{"compound": "alpha-TiNBr", "system": "-3% strain applied along the [001] axis", "method": "HSE06", "theoretical minimum direct energy gap [eV]": 1.569}
{"compound": "triclinic Li4TeO5", "space_group": "P-1", "method": "SCAN", "theoretical minimum direct energy gap [eV]": 3.576}
{"compound": "Au2BiAlO4", "space_group": "P-3m1", "method": "HSE06", "theoretical minimum direct energy gap [eV]": 1.420}
{"compound": "LiNbO3-type LiTaO3", "method": "HSE06@PBE", "theoretical minimum direct energy gap [eV]": 5.679, "expt.": "smallest direct gap 4.9 eV (298 K)"}
{"compound": "rhombohedral BaNb2V2O11", "space_group": "R-3m", "method": "HSE06", "theoretical minimum direct energy gap [eV]": 3.494}
{"compound": "α-quartz BeF2", "space_group": "P3121", "method": "PBEsol", "theoretical minimum direct energy gap [eV]": 8.385}
{"compound": "orthorhombic GaAl2Sb3", "space_group": "Imm2", "method": "HSE06@PBE", "theoretical minimum direct energy gap [eV]": 1.602}
{"compound": "orthorhombic KScZr2O6", "space_group": "Amm2", "method": "r2SCAN0", "theoretical minimum direct energy gap [eV]": 6.668}
{"compound": "trigonal Cd5SnS2Se4", "space_group": "P3m1", "system": "lattice fixed to that of Cd5ZnS2Se4", "method": "PBE0@PBE", "theoretical minimum direct energy gap [eV]": 2.564}
{"compound": "orthorhombic Sn2ZrTiO6", "space_group": "Pmm2", "system": "+1% strain applied along the [001] axis", "method": "HSE03", "theoretical minimum direct energy gap [eV]": 2.651}
{"compound": "B2 CsBr", "system": "pressurized to 4 GPa", "method": "PBEsol+D3", "theoretical minimum direct energy gap [eV]": 4.603, "expt.": "CsBr (Pm-3m) at ambient pressure: band gap 7.18 eV"}
{"compound": "tetragonal KLiTe", "space_group": "P4/nmm", "system": "(001) biaxial strain, ε∥ = +3%, ε⊥ = 0", "method": "GW (G₀W₀@PBE)", "theoretical minimum direct energy gap [eV]": 3.739}
{"compound": "hexagonal GaS", "system": "-1.6% biaxial strain parallel to (0001)", "method": "PBE+D2", "theoretical minimum direct energy gap [eV]": 2.016, "expt.": "unstrained GaS (hexagonal, P63/mmc): smallest direct gap 3.05 eV"}
{"compound": "cubic Rb4GeS4", "space_group": "P-43m", "system": "(001) biaxial strain, ε∥ = -4.5%, ε⊥ = 0", "method": "HSE06@PBE", "theoretical minimum direct energy gap [eV]": 3.718}
{"compound": "tetragonal Sr2GaSbO6", "space_group": "P4/mbm", "method": "HSE06@PBE", "theoretical minimum direct energy gap [eV]": 2.376}
{"compound": "VReS4", "system": "sheet, -1% biaxial strain in its plane", "method": "HSE06", "theoretical minimum direct energy gap [eV]": 1.984}